Compound  Case  Method  Remark  Bader atomic charge q(Si) in the electronic ground state [e]  Bader charge of Si with the core hole (hole charge included) [e]
(101) face of alpha-cristobalite (SiO₂) bearing 4.9 OCH₃ groups per square nanometer  surface Si atom (bonded to 4 O; 3.3 Å below the surface's top heavy atom; one of 4 alike)  r2SCAN on r2SCAN+rVV10 geometries  -  3.24  3.52
OH/H-terminated Si(100)-(2×1) (one of each per dimer, all OH on the same side of the dimer row)  surface Si atom (bonded to O and 2 Si, and to O of the adsorbate; 1.4 Å below the adsorbate-free surface's top heavy atom) beside reacted butanal (inserted into a surface Si-Si bond), areal coverage of 0.85 per square nanometer  r2SCAN on r2SCAN+rVV10 geometries  other products may be lower  1.67  0.87